Computed values

In3Ga3PAs5 (space group P1) was studied in PBEsol+D3(BJ) (remark: doubtful: it includes the strain energy of another functional's geometry), where its ΔEf equals -0.18 eV/atom.

Within GGA-PBEsol, Ti3TaNb2Ru6 (space group P-3m1) is found to have a ΔEf of -0.49 eV/atom.

ScAgZn2 (space group Fm-3m) was studied in r²SCAN, where its ΔEf equals -0.29 eV/atom.

D019 WIr3 (space group P63/mmc) was studied in LDA (remark: doubtful: it includes the strain energy of another functional's geometry), where its ΔEf equals -0.37 eV/atom.

Cs2MoO2S2 (space group C2/c) was studied in HSE, where its ΔEf equals -1.61 eV/atom.

In3Ga3SeTe5 (space group Cm) was studied in r2SCAN+D4, where its ΔEf equals -0.46 eV/atom.

Within GGA-PBEsol, WRuNi2 (space group I4/mmm) is found to have a ΔEf of -0.03 eV/atom.

Ag5Au3CuSn2 (space group Cm) was studied in r2SCAN+SOC (remark: doubtful: it includes the strain energy of another functional's geometry), where its ΔEf equals 0.03 eV/atom.